First-principles data

formula; case; theory; remark; Zn 2p3/2 binding energy (referenced to the vacuum level of the adsorbate-free surface, calibrated to one measured line) [eV]
hydroxyl-covered wurtzite-type ZnO(0001) bearing 5.6 bridge-bonded OH groups per square nanometer; "surface Zn atom (bonded to 3 O, and to O of the adsorbate; 1.4 Å below the adsorbate-free surface's top heavy atom) beside the adsorbed product of the step O-GaEt2* + H2O → O-GaEt(OH)* + C2H6 (earlier: GaEt3 binds at O-H and loses Et as C2H6), adsorbate coverage of 0.92 per nm²"; PBEsol ΔSCF on r2SCAN+rVV10 geometries; "its lab check passed, but had no case like this; the slab has an unscreened polarization field; the slab's own field lowers the top's lines by roughly 0.2 eV against the substrate's; its calibration, in a metal, may not carry over; the product may have lower forms"; 1023.99
pristine surface of amorphous InGaZnO₄; "surface Zn atom (bonded to 3 O; 1.2 Å below the adsorbate-free surface's top heavy atom) beside intact adsorbed SiMe3(NHSiMe3), adsorbate coverage of 0.86 per nm²"; HSE06 ΔSCF on r2SCAN+rVV10 geometries; "its lab check passed, but had no case like this; one small patch, and a learned potential made the glass; its calibration, in a metal, may not carry over; a bond of the surface opens"; 1027.55